- trigonal MnZnS₂ [P3̄m1]: r2SCAN (remark: not the ground state; doubtful) hole conductivity effective mass (directional harmonic mean) 0.406 m₀
- AlB2P3 [P3m1], +1% uniaxial strain along [0001]: HSE06@PBE calculated VBM–CBM gap 0.83 eV
- SnZrSe₂Te₂, sheet, +1.2% biaxial strain in its plane: MS2 (remark: doubtful) density of states within about 0.2 eV of the Fermi energy 0.173 states/eV per atom
- rhombohedral Sc₂RuBiO₆ [R3], -1.5% biaxial strain in the (0001) plane: MACE-MPA-0 (machine-learned potential) elastic strain energy 3.379 meV atom⁻¹, average in-plane normal stress (+ tensile, − compressive) -2.829 GPa
- rhombohedral Rb₃AuO₂ [R3̄c]: PBE electron band mass 1.06 m₀
- rhombohedral Hf₈C₅ [R3̄m], +2% biaxial strain in the (0001) plane: PBEsol V/N 15.4 Å3/atom
- rhombohedral PbZnSe₂ [R3̄m]: r²SCAN+rVV10 (remark: doubtful) density of states within about 0.2 eV of the Fermi energy 0.029 states/eV per atom
- orthorhombic YGa₃InN₅ [Imm2]: WC (remark: doubtful: it includes the strain energy of another functional's geometry) formation energy per atom -0.35 eV/atom